YAgMgTe₃ (space group P2₁/m) / r²SCAN + SOC (remark: The undoped crystal's own electrons and holes change the coefficient by 10 μV/K or more up to 10¹⁸ per cm³ at 600 K and up to 10¹⁹ at 900 K, and the second set's often at heavier doping and lower temperature too. Those values, of which some even have their sign reversed, hang on the gap, and on giving electrons and holes the same relaxation time. r2SCAN usually makes a gap too narrow. HSE06 gives these bands a gap of 0.89 eV) / S (undoped, third-best conducting axis, 300 K) 520 μV/K / S (undoped, third-best conducting axis, 600 K) 317 μV/K / S (undoped, third-best conducting axis, 900 K) 262 μV/K
MgZnTeSe (space group R3m), hole transport / HSE06 + SOC / thermoelectric power (TEP) at 900 K with doping of 1e+18 per cubic centimetre 575 μV/K / thermoelectric power (TEP) at 900 K with doping of 1e+19 per cubic centimetre 378 μV/K / thermoelectric power (TEP) at 900 K with doping of 1e+20 per cubic centimetre 190 μV/K / thermoelectric power (TEP) at 900 K with doping of 1e+21 per cubic centimetre 70 μV/K
Hg2GeO4 (space group Fddd), at 300 K / r²SCAN+rVV10 / a-axis κph within one 100 nm crystallite 1.9 W/m-K / lattice thermal conductivity along the b axis within a single 100 nm grain 1.1 W/m-K / grain-interior phonon thermal conductivity parallel to c at 100 nm grain size 3.9 W/m-K
Na₄PbGe₂S₆ (space group C2), calculated at 300 K / r2SCAN / a-axis κph within one 100 nm crystallite 0.76 W/m-K / lattice thermal conductivity along the b axis within a single 100 nm grain 0.69 W/m-K / grain-interior phonon thermal conductivity parallel to c at 100 nm grain size 0.89 W/m-K
NaFeO₂ (space group P4₁2₁2) / r²SCAN+U and HSE06 / highest polar LO phonon frequency 756 1/cm
HfVSi₂O₇ (space group C2) / r²SCAN+U and HSE06 / 46 component of the elastic stiffness tensor in Voigt notation 19.9 GPa
clinoenstatite (MgSiO₃) (space group P2₁/c), calculated at 300 K / r2SCAN / phonon thermal conductivity 8.8 W/m-K / lattice thermal conductivity without isotope scattering 8.9 W/m-K / lattice thermal conductivity κL for 100 nm grains 6.0 W/m-K / lattice thermal diffusivity 3.4 mm²/s / CV 2.57 MJ/(m³ K) / heat-capacity-weighted anharmonic linewidth-to-frequency ratio in percent 1.1 [expt.: MgSiO3 (enstatite, Pbca): thermal conductivity 4.47 W/(m K) (293 K)]
Ba₃HfSn₂O₉ (space group P3̄m1), calculated at 300 K / r2SCAN / κL along a 7.3 W/m-K / lattice thermal conductivity along the b axis 7.3 W/m-K / κL,c 7.0 W/m-K